Simulation summary

Formula & Space group & System & measured & Theory & Result \\
\hline
monoclinic ordered Zr0.5Ti0.5Te2 & P2/m & - & - & r2SCAN+rVV10 & bulk modulus B 29 GPa \\
Ta5Ni & C2/m & (11-2) surface, no spin & - & DFT (r2SCAN) & work function φ 4.59 eV \\
Cu4Te5Se & Pmmn & - & - & DFT (r2SCAN) & shear modulus 14 GPa; E 38 GPa \\
hafnium tin carbide MAX phase (10-12) & - & - & - & DFT (PBEsol) & specific surface energy 2.07 J m⁻² \\
AlSb (aluminium antimonide) & - & - & density 4.26 g/cm³ (cubic, 298 K), cohesive energy 652 kJ/mol (heats of formation) & DFT (r2SCAN) & ρ 4.19 g cm⁻³; cohesive energy (E_coh) 3.34 eV per atom \\
monoclinic Al2TeSe2 & Cc & - & - & G0W0 from r2SCAN (with r2SCAN's spin-orbit coupling added) & theoretical G0W0+SOC direct band gap 2.45 eV; theoretical difference between the direct and fundamental band gaps (G0W0+SOC) 0.05 eV \\
CoRuO4 & Cmmm & (100) surface & - & RPBE & ΔE_ads(OH) at the RPBE level 0.94 eV; ΔE_ads(OOH) at the RPBE level 3.86 eV; ΔE_OH* − ΔE_OOH* calculated with RPBE -2.914 eV \\
orthorhombic PbIn4Sr3 & Cmcm & - & - & r2SCAN+rVV10 & ρ 6.22 g cm⁻³; decomposition energy ΔE_d (compound minus competing phases) 14 meV/atom; cohesive energy (E_coh) 3.08 eV per atom; density of states at the Fermi level 0.19 per eV per atom \\
MgRhSn4 & I4/mcm & - & - & DFT (r2SCAN) & formation energy -0.21 eV per atom \\
tetragonal ordered Mg0.5Cd0.25Zn0.25S & I-42m & - & - & DFT (r2SCAN) & volume 22.5 Å³ per atom \\
cubic Zn7Mg25S32 & P-43m & non-spin-polarized & - & r2SCANh & formation energy -1.52 eV per atom \\
rhombohedral ordered Cd0.8Zn0.2Te & R3m & - & - & DFT (r2SCAN) & clamped-ion permittivity ε_∞ computed with the r2SCAN functional 7.61 \\
monoclinic Bi2Pb4Se7 & C2/m & - & - & r2SCAN+rVV10 & ρ 7.74 g cm⁻³; decomposition energy ΔE_d (compound minus competing phases) 51 meV/atom; cohesive energy (E_coh) 3.33 eV per atom \\
wurtzite cadmium(II) sulfide & - & - & - & the study of doping limits (r2SCAN, against HSE06's band edges) & E_CBM − E_pin for n-type doping -0.90 eV; p-type dopability limit above the valence band edge -0.06 eV; larger of the n-type and p-type doping limits -0.06 eV \\
monoclinic HgCu2SiSe3S & Cm & - & - & hybrid DFT (HSE06) & theoretical energy gap 1.08 eV \\
PuNi3-type Fe3Gd & R-3m & - & - & DFT (r2SCAN) & bulk modulus B 104 GPa \\
orthorhombic Ga2Sr2O5 & Ima2 & - & - & G0W0 from r2SCAN & bandgap calculated with G0W0 4.16 eV \\
orthorhombic OsLuTm (112) & Pnma & - & - & DFT (r2SCAN) & specific surface energy 1.33 J m⁻² \\
orthorhombic MnScGe (201) & Pnma & - & - & DFT (r2SCAN) & specific surface energy 1.60 J m⁻² \\
CoSb2O4 & P42/mbc & - & - & r2SCAN+U & bulk modulus B 58 GPa \\
hexagonal Ir2MgBa3O9 (10-10) & P63/mmc & - & - & DFT (r2SCAN) & specific surface energy 0.98 J m⁻² \\
orthorhombic AlFeSc & Amm2 & - & - & DFT (r2SCAN) & rms Fermi velocity 3.06 10⁵ m/s; a-axis plasma frequency 2.08 eV; Drude plasma frequency for E ∥ b 2.58 eV; c-axis plasma energy ħω_p 2.41 eV \\
MnAl2 & P4/mmm & - & - & DFT (r2SCAN) & rms Fermi velocity 4.04 10⁵ m/s; a-axis plasma frequency 4.03 eV; Drude plasma frequency for E ∥ b 4.03 eV; c-axis plasma energy ħω_p 3.61 eV \\
tetragonal Ta2Te & P4/nmm & - & - & DFT-LDA & bulk modulus B 77 GPa \\
tetragonal Ga2Cu2Tb & P4/nmm & - & - & DFT (r2SCAN) & equilibrium crystal shape (ECS) elongation 1.01; flatness of the minimum-surface-energy crystal shape 1; surface area fraction of the dominant form on the equilibrium crystal shape 39 %; Wulff-averaged surface energy 1.38 J m⁻²; 5 nm particle formation energy -0.312 eV per atom; equilibrium crystal shape (ECS) sphericity Ψ 0.96 \\
hexagonal Li3As (trilithium arsenide) & P63/mmc & - & - & DFT (PBEsol) & shear modulus 32 GPa; E 73 GPa \\
Zn3Al2Te6 & C2 & - & - & the study of doping limits (r2SCAN, against HSE06's band edges) & p-type dopability limit above the valence band edge 0.35 eV; E_CBM − E_pin for n-type doping 0.775 eV \\
orthorhombic SnCoEr & Pnma & - & - & DFT (r2SCAN) & signed spin polarisation of the current (majority +, minority −) 0.00 %; minimum plasma frequency over all directions 1.42 eV; maximum directional plasma frequency ω_p,max 1.60 eV; resistivity–mean free path product 43.5 10⁻¹⁶ Ω m²; resistivity × electron MFP, best axis 42.5 10⁻¹⁶ Ω m²; ρλ along the worst axis 45.4 10⁻¹⁶ Ω m² \\
zinc-blende GeC & F-43m & - & - & hybrid DFT (HSE06) & theoretical direct band gap 4.54 eV \\
Sc15Mo8ReO48 & Fmm2 & - & - & HSEsol & theoretical energy gap 1.35 eV \\
hexagonal Al2ScB6 & P6/mmm & - & - & r2SCAN+rVV10 & shear modulus 151 GPa; E 362 GPa \\
ZrTa5C5 & C2/m & (101) surface & - & DFT (r2SCAN) & work function φ 3.64 eV \\